Computed values

With r2SCAN-D4//ωB97X-D3(BJ), we obtain for the gas-phase silylation NbH3Cp2 + Si2H6 → NbH2(SiH3)Cp2 + SiH4 (remark: not checked against measurements) a ΔH_rxn at 298 K of -38.0 kJ mol⁻¹.
With DD-r2SCAN, we obtain for Hf on La's site next to a vacancy of La in hexagonal La2O3 (space group P-3m1) (in its lowest form at each charge) (remark: not checked against measurements) a relaxation volume in charge state -3 with the Fermi level at the valence band maximum of 4.3 Å³ and a relaxation volume in charge state -3 with the Fermi level at the conduction band minimum of 2.8 Å³.
With r2SCAN+rVV10, we obtain for Pd_3 cluster adsorbed on Ti(0001) (most favorable adsorption geometry found, cluster unreacted with the surface) (remark: this method missed its lab check; the slab's magnetism may be an artefact) a −E_form per atom of the adsorbed cluster, relative to isolated adatoms (positive = stable) of 0.19 eV, an E_(N−1) + E_1 − E_N (adsorbed clusters and isolated adatom) of 0.32 eV and a cluster binding energy per atom with respect to atoms in vacuum (> 0 if bound) of 5.17 eV.
With HSE06 ΔSCF on r2SCAN+rVV10 geometries, we obtain for a W atom (bonded to 6 F, and to O of the surface) of intact adsorbed WF6 on amorphous HfO2 with 6.7 F per nm² (coverage 0.84 per nm²) (remark: its lab check passed, but had no case like this; one small patch, and a learned potential made the glass; the surface is metastable, as it has a lower form; its calibration, in a metal, may not carry over; a bond of the surface opens; less sure, as electrons probably drifted into a level that the hole pulls down; functionals disagree widely; less sure for a transition metal in a compound) an E_B(W 4f7/2) (adsorbate-free surface E_vac = 0, calibrated to one experimental line) of 43.35 eV.
With DFT-HSE06, we obtain for an O vacancy with 2 Al occupying the place of 2 neighboring Hf in the interfacial region of amorphous HfO2 on amorphous InGaZnO4 (5.7 angstroms inside the HfO2 (amorphous) from interface 1) (remark: one site in one model; the defect moves or rebonds away from this site; this method missed its lab check) an isotropic O-17 hyperfine coupling constant of the atom with the largest spin density, charge state +3 of -49.5 MHz.
Calculations on one In atom on free-standing pristine monolayer 1H-WSe2, at 6% biaxial tension (adsorption site, 81-atom periodic sheet) with r2SCAN+rVV10 (remark: the spin state depends on the k-mesh) yield an energy of the highest occupied state referenced to the atom-side vacuum level of -4.34 eV and a LUMO energy relative to the vacuum level on the atom's side of -4.24 eV.
With B2GP-PLYP-D3(BJ)//ωB97X-D3(BJ), we obtain for the gas-phase ion-pair formation e⁻ + Mg(NH2)(NHtBu) → Mg(NHtBu)⁺ (rearranged) + NH2⁻ + e⁻ (remark: not checked against measurements) a thermochemical threshold at 0 K of 9.54 eV.
Calculations on a Si dangling bond (backed by two N and one O) with added O near the interface of Si4O5N2 on Si(001) (4.1 angstroms inside the Si4O5N2 (amorphous) from interface 1) with HISS (remark: one site in one model; a lower structure may be missing; the passivant also bonds to other atoms; its rebonding leaves an atom further out short of a bond; the same calculation in HSE06 missed its lab check) yield an E(+1/0) − E_V, with E_V of Si of 0.33 eV and an E(0/-1) − E_V, with E_V of Si of 1.30 eV.
With rev-vdW-DF2, we obtain for an ordered monolayer of the thiol C11H22S (R-SH → RS* + H*, R = undec-10-enyl, H* on a surface anion) on bare m-ZrO2(-111) surface (4.51 molecules/nm², 2 per cell) (remark: not checked against measurements; protons moved, so the layer isn't quite the equation's product) a grafting energy per molecule from the vapour onto the ungrafted surface (favourable when negative) of -1.87 eV and a ΔE_rxn per unit area (vs uncoated surface + gas, negative if exothermic) of -8.4 eV/nm².
With DD-RSH-CAM, we obtain for chromium in an interstitial position (Cr_i) in cubic Zn7MgSe8 (space group No. 216) (alloy with ordered site occupancies) (remark: a lower state may be missing; less sure for a partly filled d or f shell; this method missed its lab check) a (+2/+1) charge transition level above the VBM of 1.51 eV and a (+2/+1) charge transition level below the CBM of 1.69 eV.
With r2SCAN+rVV10, we obtain for a (001)-oriented ferroelectric PbZr0.5Ti0.5O3 film (P4mm) sandwiched between short-circuited cobalt-terminated CoAl(001) electrodes (16 cation planes thick, ending in (Zr,Ti)O2 below and PbO above, ordered alloy, CsCl-type CoAl strained to fit the film, abrupt single-domain model, polarized away from the top interface, at the interface that the polarization points toward) (remark: not checked against measurements) an interface distance d from the film's terminal cations to the electrode's first atomic layer of 1.69 Å, a buckling Δz of the first electrode plane of 0.00 Å, a total Bader charge in the interface-side half of the electrode slab of -0.22 e/nm², an average Bader charge of the film's outermost O atoms of -1.25 e and a largest outward offset of the film's O from its terminal cation layer of -0.27 Å.
With r2SCAN on HSE06 geometries, we obtain for a pair made of substitutional hafnium on the gallium site and substitutional lithium on the gallium site (HfGa–LiGa) in beta-gallium(III) oxide (charge +1, spin 1, on the Ga site with 4 O at a mean 1.84 Å and the Ga site with 6 O at a mean 2.00 Å, about C1 symmetry, nucleus: O with 3 Ga at 1.86 to 2.00 Å, 4.95 Å from the atom with the most spin) a C_Q(¹⁷O) of 3.14 MHz and a Voronoi spin population of the atom of 0.151 electrons.
Calculations on Rh on Ga's site in InGaZnO4 (space group P2/m) (Ga and Zn ordered in rows, charge 0, spin 1, about Cs symmetry, nucleus: Rh with 5 O at 2.01 to 2.05 Å, part of the defect and with the most spin) with DD-PBE0 on HSE06 geometries yield a Voronoi spin population of the atom of 1.477 electrons.
With r2SCAN+rVV10, we obtain for the band of the O-H stretch of OH bonded to Si (one mode per cell) at the reacting site after the step O-H* + SiMe3(OMe) → O-SiMe2(OMe)* + CH4 on α-cristobalite SiO2(101) with a single-silanol density of 4.9 nm⁻² (supercell cross-section 1.6 nm²) (remark: the product may have lower forms) an avg. bond length (stretching bonds) of 0.963 Å and a longitudinal interatomic force constant (Cartesian IFC) of the bond of 49.4 eV/Å².
With RPBE on r2SCAN geometries, we obtain for hafnium diffusion by exchange with a vacancy in orthorhombic rhodium silicide (RhSi) (space group No. 62) (replacing rhodium, paired with a rhodium vacancy, b the shortest and c the longest axis) (remark: not checked against measurements; an upper bound; activation energies built on it missed their lab check) an activation energy for migration in the [010] direction of 2.61 eV, an upper bound on E_m for in-plane migration in (001) of 2.84 eV, an upper bound on the 3D migration barrier of 3.43 eV and an energy of the highest solute–vacancy exchange transition state above the lowest-energy solute–vacancy pair of 1.70 eV.
Calculations on zirconium diffusion by exchange with a vacancy in hexagonal rhenium (Re) (space group No. 194) (replacing rhenium, with a rhenium-site vacancy as its partner) with PBEsol on r2SCAN geometries (remark: not checked against measurements) yield an E_m in the (001) plane of 1.84 eV, an upper bound on the 3D migration barrier of 1.92 eV, an energy of the highest solute–vacancy exchange transition state above the lowest-energy solute–vacancy pair of 1.84 eV and a solute–vacancy binding energy (positive = attractive) of 0.71 eV.
Calculations on a Cl atom (bonded to 3 W of the surface) of the adsorbed product of the step BCl3 → BCl2* + Cl* on pristine W(110) (adsorbed at a surface density of 0.88 × 10¹⁴ per cm²) with r2SCAN ΔSCF on r2SCAN+rVV10 geometries (remark: not checked against measurements; the product may have lower forms) yield a ΔBE(Cl 2p3/2) vs. Cl bonded to B in BCl3(g) (adsorbate-free surface work function Φ added) of -2.32 eV, a Cl 2p3/2 BE shift, initial-state part (adsorbate-free surface WF added, reference: Cl bonded to B in gas-phase BCl3) of 1.16 eV and a Cl 2p3/2 BE shift due to final-state effects, referenced to Cl bound to B in BCl3 vapor (WF of the adsorbate-free surface added to the BE) of -3.48 eV.
With HSE06 on r2SCAN geometries, we obtain for a Zn atom (neighbours O at 1.90, 1.94 and 2.01 Å; nearest metal Ga at 2.86 Å; 1.89 Å from the defect) at an O vacancy holding one H (charge 0; as H on metal; the missing O was bonded to 1 Ga and 2 Zn; nearest metals Ga at 1.6 Å, Zn at 1.9 Å, Zn at 1.9 Å, Zn at 2.9 Å and Ga at 3.2 Å) in amorphous oxide of Ga and Zn in the atomic ratio 1:5 (remark: not checked against measurements; a learned potential made the glass; it may ionize in a larger cell; the isotropic part lacks core polarization; this form is never the stable one in HSE06) a ⁶⁷Zn isotropic hyperfine parameter A_iso of 126 MHz, a smallest-magnitude principal component of the zinc-67 hyperfine interaction of 118 MHz, an intermediate-magnitude principal value of the ⁶⁷Zn hyperfine tensor of 120 MHz and a largest-magnitude ⁶⁷Zn A-tensor principal component of 141 MHz.
Calculations on F diffusion along the Σ3 (112)[1-10] symmetric tilt grain boundary in fcc Ir with DFT-PBEsol (remark: the same calculation in r2SCAN missed its lab check) yield a segregation energy relative to the most stable site in bulk Ir (negative = favourable) of -1.34 eV.
With r2SCAN molecular dynamics, we obtain for a recoiling S atom in WS2 (2H polytype, bonded to 3 W, 168-atom cell at 0 K, at r2SCAN+rVV10's lattice, kicked about 3° off [11-20], 47° from pointing at a bonded neighbour, on a line that passes 0.2 Å from the S atom 3.2 Å ahead, one trajectory after a recoil of 24.8 eV) a distance between the recoiling atom and its original site 444.04 fs into the recoil of 3.40 Å and a distance between the recoiling atom and its original site 664.99 fs into the recoil of 2.82 Å.
Calculations on Cl trapped at a vacancy of C in cubic niobium monocarbide (NbC) (space group No. 225) (Cl coordinated by 6 Nb and 12 C) with DFT-r2SCAN (remark: rough, from a coarse k-mesh) yield a defect relaxation volume of 12.3 Å³.
With RPBE on rescaled rev-vdW-DF2 geometries, we obtain for N out-diffusion at Si-terminated IrSi(011) (axes b < a < c, weakest-bound atom of a 5.1 N atoms/nm² adlayer (4 per cell), rest left on the surface, from its most stable site within 2.15 Å below the surface to its most stable surface site) (remark: not checked against measurements; the layer reconstructs the surface, and other reconstructions may be lower; a whole plane shifted sideways, so it may depend on the slab's size; metastable, as a structure with another adatom moved lies lower; the saddle leads to a state with another adatom moved) an overall energy barrier without zero-point correction of 1.39 eV.
Calculations on an O atom (bonded to 1 In and 3 Zn; 3.88 Å from the defect) at two interstitial H from a split H2 (charge 0; as one H on metal and a hydroxyl; the metals nearest to either H are Zn at 1.6 Å, Zn at 2.4 Å, Zn at 2.4 Å, Zn at 2.5 Å and In at 2.6 Å) in amorphous In-Zn oxide (In:Zn = 1:2) with DFT-r2SCAN (remark: such values missed their lab check; a learned potential made the glass) yield a ¹⁷O quadrupole coupling C_Q (eQV_zz/h) of -2.95 MHz and an asymmetry η_Q of the quadrupole coupling tensor of 0.63.
Calculations on an O atom (bonded to 3 In and 1 Ga; 3.41 Å from the defect) at an O vacancy holding two H (charge +2; as one H on metal and a hydroxyl; the missing O was bonded to 2 In and 2 Ga; nearest metals Ga at 2.0 Å, In at 2.3 Å, Ga at 2.3 Å, In at 3.0 Å and In at 3.3 Å) in amorphous oxide of In and Ga in the atomic ratio 1:1 with LAK on r2SCAN geometries (remark: such values missed their lab check; a learned potential made the glass) yield a ¹⁷O quadrupole coupling C_Q (eQV_zz/h) of 2.20 MHz.
With PBE0-D3(BJ) on r2SCAN+rVV10 geometries, we obtain for the reaction Zn-O + H2 → Zn-H + H-O of one molecule with one Zn-O bond in amorphous ZnSnO3 (at one 2.07 Å bond picked for a low transition state, with the attacked Zn bonded to 4 O, and the leaving O to 3 Zn and 1 Sn at angles of 97°, 111° and 125° to the bond) (remark: barely checked against measurements; a learned potential made the glass; other bonds change too; probably about 0.2 eV too low, to judge by coupled cluster on molecules; the search is unsure in glasses with a metal; reducing the cations instead may be far more favourable) a ΔE‡ relative to the molecule's lowest minimum beside the bond of 0.37 eV.
Calculations on the protonolysis reaction Hf(NH2)2F2(g) + NH3(g) → Hf(NH2)3F(g) + HF(g) with ωB97M-V//ωB97X-D3(BJ) (remark: this method missed its lab check on transition metals' reaction enthalpies) yield a ΔH_rxn at 298 K of 114.0 kJ mol⁻¹, a molar Gibbs energy change on reaction at 100 °C and a pressure of 1 bar of 117.3 kJ mol⁻¹, a molar Gibbs energy change on reaction at 200 °C and a pressure of 1 bar of 117.6 kJ mol⁻¹, a molar Gibbs energy change on reaction at 300 °C and a pressure of 1 bar of 117.7 kJ mol⁻¹ and a molar Gibbs energy change on reaction at 400 °C and a pressure of 1 bar of 117.5 kJ mol⁻¹.
With transition-state theory with Eckart tunneling on PBE0-D3(BJ)//ωB97X-D3(BJ), we obtain for the gas-phase ligand exchange PtCl2(CO)2 + In(CH3)3 → Pt(CH3)Cl(CO)2 + In(CH3)2Cl (remark: not checked against measurements) a log10 k_HPL at 100 °C (k in cm³/molecule/s) of -19.8, a log10 k_HPL at 200 °C (k in cm³/molecule/s) of -19.0, a log10 k_HPL at 300 °C (k in cm³/molecule/s) of -18.4 and a log10 k_HPL at 400 °C (k in cm³/molecule/s) of -18.0.
Calculations on the reaction CH3NH2* → CH3* + NH2* on Sc/Si-terminated ScSi(010) (axes c < a < b) with RPBE//rev-vdW-DF2 (remark: not checked against measurements) yield a ΔE of reaction with adsorbates at infinite separation of -1.04 eV.
With HSE06 ΔSCF on r2SCAN geometries, we obtain for a Ga atom (neighbours O at 1.80, 1.88 and 1.92 Å; H at 1.63 Å; nearest metal In at 2.97 Å; 1.63 Å from the defect) at interstitial H (charge -1; as H on metal; nearest metals Ga at 1.6 Å, In at 2.0 Å, Zn at 3.0 Å, Ga at 3.1 Å and In at 3.5 Å) in amorphous InGaZnO_x (In/Ga/Zn molar ratio 2/3/1) (remark: not checked against measurements; a learned potential made the glass; usually not the lowest form at this charge; includes a lasting rearrangement of the glass; without the cell's charged background, about 0.2 eV higher per unit of positive charge) a Ga 2p XPS binding energy shift vs. the mean over Ga atoms in the defect-free film of -0.48 eV.
With r2SCAN+rVV10//rev-vdW-DF2, we obtain for dissociation of adsorbed cyclo[C(CHCH)CHCHCHCH] into cyclo[C(CHC)CHCHCHCH]* and H* on Al/Ru-terminated RuAl(110) (remark: the same calculation in rev-vdW-DF2 missed its lab check; the slab's lower magnetic state isn't used) a reaction barrier measured from the adsorbed reactant of 0.51 eV.
Calculations on an interstitial O atom close to the interface between Al2O3 and 4H-SiC(0001) (0.4 Å into the amorphous Al2O3 from interface 2, the C face, (000-1), of 4H-SiC against Al2O3, bonded to 1 C + 2 Si at charge +2, bonded to 1 Al + 1 C at charge -2) with DFT-HSE06 (remark: one site in one model) yield a total spin moment in charge state +1 of 1 μB, a d(O–C), shortest bond of the O atom, q = +1 of 1.316 Å, a q_IAO(O), charge state +1 of -0.54 e and a peak single-atom spin from Hirshfeld population analysis, on C, in the +1 charge state of 0.22 μB.
Calculations on a shorted capacitor of polar (Pca21) Hf0.5Zr0.5O2 (111) between Ru(0001) electrodes (6 cation planes thick, ordered alloy, hcp Ru strained to fit the film, abrupt single-domain model, polarization counted from cubic fluorite, with In in place of all the outermost cations and 1/2 O removed for each outermost cation at its top interface, at the top electrode) with PBEsol on r2SCAN+rVV10 geometries (remark: the same calculation in r2SCAN+rVV10 missed its lab check; includes any change in the interface's bonding) yield an n-type Schottky barrier for P away from the electrode relative to P toward it of -0.20 eV.